Calculated properties

formula, case, method, remark, net number of Co atoms deposited per unit area per cycle at 100 °C [atoms/nm²], net number of Si atoms deposited per unit area per cycle at 100 °C [atoms/nm²]
"thermal ALD of CoSi2 on Si-terminated CoSi2(111) from Co(EtCp)2, then SiHCl3, then H2", "doses: 10 Pa for 2 s then 100 Pa for 10 s then 100 Pa for 10 s, with 5 s purges", a mean-field microkinetic model on r²SCAN+rVV10//rev-vdW-DF2 (worse than guessing on published processes), "this model missed its lab check; growth from the precursor alone may be false; the model has no sink for the precursor's carbon, so any that stays limits growth; some by-products' volatility is assumed; no growth of CoSi2; that may be false, as this functional puts deposition too far uphill", 0.00, 0.00